Simulation summary

DFT (r2SCAN) gives Ca3Ni6RuB2 [R-3m] a resistivity at 300 K of a square wire 8 nm wide in r2SCAN, with any correction for spin-orbit coupling of 40.0 μΩ cm, a Drude lifetime of the electrons at 300 K in r2SCAN, with any correction for spin-orbit coupling of 11.4 fs, a phonon-limited resistivity at 77 K by Ziman's formula in r2SCAN, with any correction for spin-orbit coupling of 6.77 μΩ cm, a plasma energy in r2SCAN, with any correction for spin-orbit coupling of 3.04 eV, a rise of the phonon-limited resistivity with temperature at 300 K in r2SCAN, with any correction for spin-orbit coupling of 0.376 % per K and a ratio of the highest to the lowest resistivity by direction of 1.98. DFT (r2SCAN) predicts that antiperovskite Ti3InC has a resistivity at 300 K of a square wire 8 nm wide in r2SCAN, with any correction for spin-orbit coupling of 65.4 μΩ cm, a Drude lifetime of the electrons at 300 K in r2SCAN, with any correction for spin-orbit coupling of 13.7 fs, a phonon-limited resistivity at 77 K by Ziman's formula in r2SCAN, with any correction for spin-orbit coupling of 5.21 μΩ cm, a plasma energy in r2SCAN, with any correction for spin-orbit coupling of 2.88 eV, a rise of the phonon-limited resistivity with temperature at 300 K in r2SCAN, with any correction for spin-orbit coupling of 0.389 % per K and a ratio of the highest to the lowest resistivity by direction in r2SCAN, with any correction for spin-orbit coupling of 1.00. DFT (r2SCAN) predicts that Sc6As3Se2 [C2/m, #12] (spin-orbit: if heavy) has a resistivity at 300 K of a square wire 8 nm wide in r2SCAN, with any correction for spin-orbit coupling of 51.7 μΩ cm and a product of density and phonon-limited resistivity at 300 K of 158.7 μΩ cm g/cm³. DFT (r2SCAN) predicts that SrAg6Si2 [P4/mmm, #123] has a resistivity at 300 K of a square wire 8 nm wide in r2SCAN, with any correction for spin-orbit coupling of 22.5 μΩ cm, a Drude lifetime of the electrons at 300 K in r2SCAN, with any correction for spin-orbit coupling of 15.3 fs, a phonon-limited resistivity at 77 K by Ziman's formula in r2SCAN, with any correction for spin-orbit coupling of 1.95 μΩ cm, a plasma energy in r2SCAN of 5.35 eV, a rise of the phonon-limited resistivity with temperature at 300 K in r2SCAN, with any correction for spin-orbit coupling of 0.362 % per K and a ratio of the highest to the lowest resistivity by direction in r2SCAN, with any correction for spin-orbit coupling of 1.15. DFT (r2SCAN) predicts that titanium diphosphide (TiP2) [Pnma, #62] has a resistivity at 300 K of a square wire 8 nm wide in r2SCAN, with any correction for spin-orbit coupling of 65.7 μΩ cm, a Drude lifetime of the electrons at 300 K in r2SCAN, with any correction for spin-orbit coupling of 21.0 fs, a phonon-limited resistivity at 77 K by Ziman's formula in r2SCAN, with any correction for spin-orbit coupling of 3.67 μΩ cm, a plasma energy in r2SCAN, with any correction for spin-orbit coupling of 2.23 eV, a rise of the phonon-limited resistivity with temperature at 300 K in r2SCAN, with any correction for spin-orbit coupling of 0.416 % per K and a ratio of the highest to the lowest resistivity by direction of 2.45. DFT (r2SCAN) predicts that Rh2InAs [P21/c] has a resistivity at 300 K of a square wire 8 nm wide in r2SCAN, with any correction for spin-orbit coupling of 29.6 μΩ cm, a Drude lifetime of the electrons at 300 K in r2SCAN, with any correction for spin-orbit coupling of 11.9 fs, a phonon-limited resistivity at 77 K by Ziman's formula in r2SCAN, with any correction for spin-orbit coupling of 6.07 μΩ cm, a plasma energy in r2SCAN, with any correction for spin-orbit coupling of 3.38 eV, a rise of the phonon-limited resistivity with temperature at 300 K in r2SCAN, with any correction for spin-orbit coupling of 0.358 % per K and a ratio of the highest to the lowest resistivity by direction of 3.76. DFT (r2SCAN) gives Rh2InGe [P2_1/c, #14] a resistivity at 300 K of a square wire 8 nm wide in r2SCAN, with any correction for spin-orbit coupling of 33.7 μΩ cm, a Drude lifetime of the electrons at 300 K in r2SCAN, with any correction for spin-orbit coupling of 10.4 fs, a phonon-limited resistivity at 77 K by Ziman's formula in r2SCAN, with any correction for spin-orbit coupling of 6.43 μΩ cm, a plasma energy in r2SCAN, with any correction for spin-orbit coupling of 3.86 eV, a rise of the phonon-limited resistivity with temperature at 300 K in r2SCAN, with any correction for spin-orbit coupling of 0.347 % per K and a ratio of the highest to the lowest resistivity by direction of 3.11. DFT (r2SCAN) gives Pr6Ni2N [P2_1/c, #14] a resistivity at 300 K of a square wire 8 nm wide in r2SCAN, with any correction for spin-orbit coupling of 246.2 μΩ cm, a Drude lifetime of the electrons at 300 K in r2SCAN, with any correction for spin-orbit coupling of 6.4 fs, a phonon-limited resistivity at 77 K by Ziman's formula in r2SCAN, with any correction for spin-orbit coupling of 53.16 μΩ cm, a plasma energy in r2SCAN, with any correction for spin-orbit coupling of 1.75 eV, a rise of the phonon-limited resistivity with temperature at 300 K of 0.345 % per K and a ratio of the highest to the lowest resistivity by direction in r2SCAN, with any correction for spin-orbit coupling of 1.49. DFT (r2SCAN) predicts that Sc3PS2 [Immm, #71] has a resistivity at 300 K of a square wire 8 nm wide in r2SCAN, with any correction for spin-orbit coupling of 24.6 μΩ cm, a Drude lifetime of the electrons at 300 K in r2SCAN, with any correction for spin-orbit coupling of 9.8 fs, a phonon-limited resistivity at 77 K by Ziman's formula of 1.93 μΩ cm, a plasma energy in r2SCAN, with any correction for spin-orbit coupling of 5.17 eV, a rise of the phonon-limited resistivity with temperature at 300 K in r2SCAN, with any correction for spin-orbit coupling of 0.388 % per K and a ratio of the highest to the lowest resistivity by direction in r2SCAN, with any correction for spin-orbit coupling of 1.51. DFT (r2SCAN) predicts that Sc2N [R-3m, #166] has a resistivity at 300 K of a square wire 8 nm wide in r2SCAN, with any correction for spin-orbit coupling of 34.0 μΩ cm, a Drude lifetime of the electrons at 300 K of 12.2 fs, a phonon-limited resistivity at 77 K by Ziman's formula in r2SCAN, with any correction for spin-orbit coupling of 2.03 μΩ cm, a plasma energy in r2SCAN of 3.54 eV, a rise of the phonon-limited resistivity with temperature at 300 K in r2SCAN, with any correction for spin-orbit coupling of 0.439 % per K and a ratio of the highest to the lowest resistivity by direction in r2SCAN, with any correction for spin-orbit coupling of 3.95. DFT (r2SCAN) predicts that MoSi2-type Ti2Zn [I4/mmm, #139] has a resistivity at 300 K of a square wire 8 nm wide in r2SCAN, with any correction for spin-orbit coupling of 52.8 μΩ cm, a Drude lifetime of the electrons at 300 K in r2SCAN, with any correction for spin-orbit coupling of 7.1 fs, a phonon-limited resistivity at 77 K by Ziman's formula in r2SCAN, with any correction for spin-orbit coupling of 6.51 μΩ cm, a plasma energy in r2SCAN, with any correction for spin-orbit coupling of 3.88 eV, a rise of the phonon-limited resistivity with temperature at 300 K in r2SCAN, with any correction for spin-orbit coupling of 0.372 % per K and a ratio of the highest to the lowest resistivity by direction of 1.37. DFT (r2SCAN) predicts that Cu8Si [I4/mmm, #139] has a resistivity at 300 K of a square wire 8 nm wide in r2SCAN, with any correction for spin-orbit coupling of 11.9 μΩ cm, a Drude lifetime of the electrons at 300 K in r2SCAN, with any correction for spin-orbit coupling of 17.6 fs, a phonon-limited resistivity at 77 K by Ziman's formula in r2SCAN, with any correction for spin-orbit coupling of 0.72 μΩ cm, a plasma energy in r2SCAN, with any correction for spin-orbit coupling of 7.48 eV, a rise of the phonon-limited resistivity with temperature at 300 K in r2SCAN, with any correction for spin-orbit coupling of 0.368 % per K and a ratio of the highest to the lowest resistivity by direction of 1.30. DFT (r2SCAN) gives LiBa2Pd [P6_3/mmc, #194] a resistivity at 300 K of a square wire 8 nm wide in r2SCAN, with any correction for spin-orbit coupling of 71.5 μΩ cm, a Drude lifetime of the electrons at 300 K in r2SCAN, with any correction for spin-orbit coupling of 7.4 fs, a phonon-limited resistivity at 77 K by Ziman's formula in r2SCAN, with any correction for spin-orbit coupling of 17.87 μΩ cm, a plasma energy in r2SCAN of 2.88 eV, a rise of the phonon-limited resistivity with temperature at 300 K in r2SCAN, with any correction for spin-orbit coupling of 0.344 % per K and a ratio of the highest to the lowest resistivity by direction in r2SCAN, with any correction for spin-orbit coupling of 1.40. DFT (r2SCAN) gives Y3P2Se [P-3m1] a resistivity at 300 K of a square wire 8 nm wide in r2SCAN, with any correction for spin-orbit coupling of 38.5 μΩ cm, a Drude lifetime of the electrons at 300 K in r2SCAN, with any correction for spin-orbit coupling of 21.6 fs, a phonon-limited resistivity at 77 K by Ziman's formula of 1.96 μΩ cm, a plasma energy in r2SCAN, with any correction for spin-orbit coupling of 3.77 eV, a rise of the phonon-limited resistivity with temperature at 300 K in r2SCAN, with any correction for spin-orbit coupling of 0.381 % per K and a ratio of the highest to the lowest resistivity by direction in r2SCAN, with any correction for spin-orbit coupling of 2.34. DFT (r2SCAN) predicts that ordered Sc1.5Ga0.5N [P6_3/mmc, #194] has a resistivity at 300 K of a square wire 8 nm wide in r2SCAN, with any correction for spin-orbit coupling of 46.7 μΩ cm, a Drude lifetime of the electrons at 300 K in r2SCAN, with any correction for spin-orbit coupling of 6.2 fs, a phonon-limited resistivity at 77 K by Ziman's formula in r2SCAN, with any correction for spin-orbit coupling of 10.99 μΩ cm, a plasma energy in r2SCAN, with any correction for spin-orbit coupling of 4.01 eV, a rise of the phonon-limited resistivity with temperature at 300 K of 0.350 % per K and a ratio of the highest to the lowest resistivity by direction in r2SCAN, with any correction for spin-orbit coupling of 13.31. DFT (r2SCAN) gives Zr2NbSi2 [P4/mbm, #127] (spin-orbit: if heavy) a resistivity at 300 K of a square wire 8 nm wide in r2SCAN, with any correction for spin-orbit coupling of 39.2 μΩ cm. DFT (r2SCAN) predicts that CuSi [Immm] has a resistivity at 300 K of a square wire 8 nm wide in r2SCAN, with any correction for spin-orbit coupling of 14.4 μΩ cm, a Drude lifetime of the electrons at 300 K in r2SCAN, with any correction for spin-orbit coupling of 15.2 fs, a phonon-limited resistivity at 77 K by Ziman's formula in r2SCAN, with any correction for spin-orbit coupling of 0.90 μΩ cm, a plasma energy in r2SCAN, with any correction for spin-orbit coupling of 6.57 eV, a rise of the phonon-limited resistivity with temperature at 300 K in r2SCAN, with any correction for spin-orbit coupling of 0.395 % per K and a ratio of the highest to the lowest resistivity by direction in r2SCAN, with any correction for spin-orbit coupling of 1.31. DFT (r2SCAN) gives Ti6ON2 [P-31m, #162] a resistivity at 300 K of a square wire 8 nm wide in r2SCAN, with any correction for spin-orbit coupling of 45.3 μΩ cm, a Drude lifetime of the electrons at 300 K of 10.46 fs, a phonon-limited resistivity at 77 K by Ziman's formula in r2SCAN, with any correction for spin-orbit coupling of 3.39 μΩ cm, a plasma energy in r2SCAN of 3.05 eV, a rise of the phonon-limited resistivity with temperature at 300 K in r2SCAN, with any correction for spin-orbit coupling of 0.438 % per K and a ratio of the highest to the lowest resistivity by direction in r2SCAN, with any correction for spin-orbit coupling of 1.78. DFT (r2SCAN) predicts that Zr2CN [R-3m] has a resistivity at 300 K of a square wire 8 nm wide in r2SCAN, with any correction for spin-orbit coupling of 26.9 μΩ cm, a Drude lifetime of the electrons at 300 K in r2SCAN, with any correction for spin-orbit coupling of 8.9 fs, a phonon-limited resistivity at 77 K by Ziman's formula in r2SCAN, with any correction for spin-orbit coupling of 0.80 μΩ cm, a plasma energy in r2SCAN, with any correction for spin-orbit coupling of 6.55 eV, a rise of the phonon-limited resistivity with temperature at 300 K in r2SCAN, with any correction for spin-orbit coupling of 0.475 % per K and a ratio of the highest to the lowest resistivity by direction of 1.04. DFT (r2SCAN) gives ScTi2N3 [Immm, #71] (spin-orbit: if heavy) a resistivity at 300 K of a square wire 8 nm wide in r2SCAN, with any correction for spin-orbit coupling of 25.3 μΩ cm. DFT (r2SCAN) predicts that H-phase Ti2AlN has a resistivity at 300 K of a square wire 8 nm wide in r2SCAN, with any correction for spin-orbit coupling of 29.0 μΩ cm, a Drude lifetime of the electrons at 300 K in r2SCAN, with any correction for spin-orbit coupling of 17.6 fs, a phonon-limited resistivity at 77 K by Ziman's formula in r2SCAN, with any correction for spin-orbit coupling of 0.95 μΩ cm, a plasma energy in r2SCAN, with any correction for spin-orbit coupling of 3.94 eV, a rise of the phonon-limited resistivity with temperature at 300 K in r2SCAN, with any correction for spin-orbit coupling of 0.456 % per K and a ratio of the highest to the lowest resistivity by direction in r2SCAN, with any correction for spin-orbit coupling of 1.51. DFT (r2SCAN) gives NbMo7 [P4/mmm] a resistivity at 300 K of a square wire 8 nm wide in r2SCAN, with any correction for spin-orbit coupling of 18.4 μΩ cm, a Drude lifetime of the electrons at 300 K of 15.9 fs, a phonon-limited resistivity at 77 K by Ziman's formula in r2SCAN, with any correction for spin-orbit coupling of 0.68 μΩ cm, a plasma energy in r2SCAN of 6.74 eV, a rise of the phonon-limited resistivity with temperature at 300 K in r2SCAN, with any correction for spin-orbit coupling of 0.385 % per K and a ratio of the highest to the lowest resistivity by direction in r2SCAN, with any correction for spin-orbit coupling of 1.01. DFT (r2SCAN) predicts that Sc2MgGe2 [P4/mbm, #127] has a resistivity at 300 K of a square wire 8 nm wide in r2SCAN, with any correction for spin-orbit coupling of 37.1 μΩ cm, a Drude lifetime of the electrons at 300 K in r2SCAN, with any correction for spin-orbit coupling of 21.4 fs, a phonon-limited resistivity at 77 K by Ziman's formula of 3.62 μΩ cm, a plasma energy in r2SCAN, with any correction for spin-orbit coupling of 2.75 eV, a rise of the phonon-limited resistivity with temperature at 300 K in r2SCAN, with any correction for spin-orbit coupling of 0.378 % per K and a ratio of the highest to the lowest resistivity by direction in r2SCAN, with any correction for spin-orbit coupling of 1.66. DFT (r2SCAN) predicts that CaRhIn [Pnma] has a resistivity at 300 K of a square wire 8 nm wide in r2SCAN, with any correction for spin-orbit coupling of 25.7 μΩ cm, a Drude lifetime of the electrons at 300 K in r2SCAN, with any correction for spin-orbit coupling of 13.8 fs, a phonon-limited resistivity at 77 K by Ziman's formula in r2SCAN, with any correction for spin-orbit coupling of 3.62 μΩ cm, a plasma energy in r2SCAN, with any correction for spin-orbit coupling of 4.37 eV, a rise of the phonon-limited resistivity with temperature at 300 K in r2SCAN, with any correction for spin-orbit coupling of 0.348 % per K and a ratio of the highest to the lowest resistivity by direction in r2SCAN, with any correction for spin-orbit coupling of 1.44. DFT (r2SCAN) predicts that ErRh2B2C [I4/mmm, #139] has a resistivity at 300 K of a square wire 8 nm wide in r2SCAN, with any correction for spin-orbit coupling of 31.3 μΩ cm, a Drude lifetime of the electrons at 300 K in r2SCAN, with any correction for spin-orbit coupling of 11.2 fs, a phonon-limited resistivity at 77 K by Ziman's formula in r2SCAN, with any correction for spin-orbit coupling of 2.69 μΩ cm, a plasma energy in r2SCAN, with any correction for spin-orbit coupling of 4.75 eV, a rise of the phonon-limited resistivity with temperature at 300 K of 0.399 % per K and a ratio of the highest to the lowest resistivity by direction in r2SCAN, with any correction for spin-orbit coupling of 1.26. DFT (r2SCAN) gives Zr3NbC4 [R-3m, #166] a resistivity at 300 K of a square wire 8 nm wide in r2SCAN, with any correction for spin-orbit coupling of 59.2 μΩ cm, a Drude lifetime of the electrons at 300 K of 7.35 fs, a phonon-limited resistivity at 77 K by Ziman's formula in r2SCAN, with any correction for spin-orbit coupling of 3.65 μΩ cm, a plasma energy in r2SCAN of 4.24 eV, a rise of the phonon-limited resistivity with temperature at 300 K in r2SCAN, with any correction for spin-orbit coupling of 0.447 % per K and a ratio of the highest to the lowest resistivity by direction in r2SCAN, with any correction for spin-orbit coupling of 1.03. DFT (r2SCAN) predicts that La2Ni2Si [Immm] has a resistivity at 300 K of a square wire 8 nm wide in r2SCAN, with any correction for spin-orbit coupling of 84.3 μΩ cm, a Drude lifetime of the electrons at 300 K in r2SCAN, with any correction for spin-orbit coupling of 5.1 fs, a phonon-limited resistivity at 77 K by Ziman's formula in r2SCAN, with any correction for spin-orbit coupling of 23.70 μΩ cm, a plasma energy in r2SCAN, with any correction for spin-orbit coupling of 2.92 eV, a rise of the phonon-limited resistivity with temperature at 300 K of 0.345 % per K and a ratio of the highest to the lowest resistivity by direction in r2SCAN, with any correction for spin-orbit coupling of 2.34. DFT (r2SCAN) gives Zr4RhSi [P4/mcc, #124] a resistivity at 300 K of a square wire 8 nm wide in r2SCAN, with any correction for spin-orbit coupling of 79.3 μΩ cm, a Drude lifetime of the electrons at 300 K in r2SCAN, with any correction for spin-orbit coupling of 6.1 fs, a phonon-limited resistivity at 77 K by Ziman's formula in r2SCAN, with any correction for spin-orbit coupling of 19.96 μΩ cm, a plasma energy in r2SCAN, with any correction for spin-orbit coupling of 2.71 eV, a rise of the phonon-limited resistivity with temperature at 300 K in r2SCAN, with any correction for spin-orbit coupling of 0.353 % per K and a ratio of the highest to the lowest resistivity by direction of 2.09. DFT (r2SCAN) gives SrCaCd [P4/nmm, #129] a resistivity at 300 K of a square wire 8 nm wide in r2SCAN, with any correction for spin-orbit coupling of 29.6 μΩ cm, a Drude lifetime of the electrons at 300 K in r2SCAN, with any correction for spin-orbit coupling of 13.2 fs, a phonon-limited resistivity at 77 K by Ziman's formula in r2SCAN, with any correction for spin-orbit coupling of 4.63 μΩ cm, a plasma energy in r2SCAN, with any correction for spin-orbit coupling of 4.20 eV, a rise of the phonon-limited resistivity with temperature at 300 K in r2SCAN, with any correction for spin-orbit coupling of 0.342 % per K and a ratio of the highest to the lowest resistivity by direction in r2SCAN, with any correction for spin-orbit coupling of 1.07. DFT (r2SCAN) gives YMg3Ga2 [Immm] a resistivity at 300 K of a square wire 8 nm wide in r2SCAN, with any correction for spin-orbit coupling of 117.1 μΩ cm, a Drude lifetime of the electrons at 300 K in r2SCAN, with any correction for spin-orbit coupling of 9.7 fs, a phonon-limited resistivity at 77 K by Ziman's formula in r2SCAN, with any correction for spin-orbit coupling of 14.72 μΩ cm, a plasma energy in r2SCAN, with any correction for spin-orbit coupling of 2.52 eV, a rise of the phonon-limited resistivity with temperature at 300 K in r2SCAN, with any correction for spin-orbit coupling of 0.353 % per K and a ratio of the highest to the lowest resistivity by direction in r2SCAN, with any correction for spin-orbit coupling of 1.12. DFT (r2SCAN) gives Ca5YO6 [C2/m, #12] a resistivity at 300 K of a square wire 8 nm wide in r2SCAN, with any correction for spin-orbit coupling of 53.9 μΩ cm, a Drude lifetime of the electrons at 300 K of 18.4 fs, a phonon-limited resistivity at 77 K by Ziman's formula in r2SCAN, with any correction for spin-orbit coupling of 0.91 μΩ cm, a plasma energy in r2SCAN of 3.44 eV, a rise of the phonon-limited resistivity with temperature at 300 K in r2SCAN, with any correction for spin-orbit coupling of 0.459 % per K and a ratio of the highest to the lowest resistivity by direction in r2SCAN, with any correction for spin-orbit coupling of 1.07. DFT (r2SCAN) gives Zr2Mo2C3 [C2/m, #12] a resistivity at 300 K of a square wire 8 nm wide in r2SCAN, with any correction for spin-orbit coupling of 49.2 μΩ cm, a Drude lifetime of the electrons at 300 K in r2SCAN, with any correction for spin-orbit coupling of 9.6 fs, a phonon-limited resistivity at 77 K by Ziman's formula in r2SCAN, with any correction for spin-orbit coupling of 3.27 μΩ cm, a plasma energy in r2SCAN, with any correction for spin-orbit coupling of 4.01 eV, a rise of the phonon-limited resistivity with temperature at 300 K in r2SCAN, with any correction for spin-orbit coupling of 0.432 % per K and a ratio of the highest to the lowest resistivity by direction in r2SCAN, with any correction for spin-orbit coupling of 1.52.